Calculated properties

[hybrid DFT (HSE06)] RbHS3 (space group P21): theoretical min. direct gap = 2.98 eV, theoretical E_g^SOC = 2.98 eV